| Formula | Case | Method | Remark | Activation barrier from the separately adsorbed reactants [eV] |
|---|---|---|---|---|
| the reaction Ru(CH3)Cp(CO)2* + O* → Ru(CH2)Cp(CO)2* + OH* on Ru(0001) | - | optB88-vdW//rev-vdW-DF2 | the same calculation in rev-vdW-DF2 missed its lab check | 1.41 |
| reaction Mo((CH3)3CN)* + O* → Mo(CH3C(CH2)(CH3)N)* + OH* on Mo(111) | - | RPBE//rev-vdW-DF2 | - | 1.07 |
| reaction Rh(acac)(cod)* + O* → Rh(cod)* + CH3C(O)2CHC(CH3)O* on Rh(211) | acac: acetylacetonate, cod: 1,5-cyclooctadiene | optB88-vdW//rev-vdW-DF2 | the same calculation in rev-vdW-DF2 missed its lab check; a lower path, on which other bonds change too, may exist; only an estimate, as no saddle converged | 1.79 |
| H2O* + I* → HI* + OH* step on the (111) surface of Ir | - | r²SCAN+rVV10//rev-vdW-DF2 | the same calculation in rev-vdW-DF2 missed its lab check | 2.27 |